crystal	case	functional	remark	result
InGaZnO4 quenched into the amorphous state at 3 K ps⁻¹	O atom (bonded to 2 In and 2 Zn; 3.55 Å from the defect) at interstitial H (charge -1; as H on metal; nearest metals Zn at 1.8 Å, In at 2.0 Å, Zn at 2.1 Å, Ga at 3.1 Å and Ga at 3.4 Å)	HSE06 on r2SCAN geometries	such values missed their lab check; a learned potential made the glass; usually not the lowest form at this charge; includes a lasting rearrangement of the glass	quadrupole coupling C_Q of ¹⁷O -1.67 MHz
amorphous SiO2 with 4.1 OH/nm²	reaction [C2H3O2]* + Mo(PhEt)2 → [C2H3O2]Mo(PhEt)* + PhEt (Mo(PhEt)2 = bis(ethylbenzene)molybdenum) at a full inhibitor layer of acetic acid (bound by AcOH + OH* → C2H3O2* + H2O; 3.4 per nm²), 1.45 nm² periodic slab model	rev-vdW-DF2//r2SCAN+rVV10	not checked against measurements; one patch of a glass that a learned potential made; the slab has a lower form	reaction energy (from the separated reactants to the adsorbed products) 0.52 eV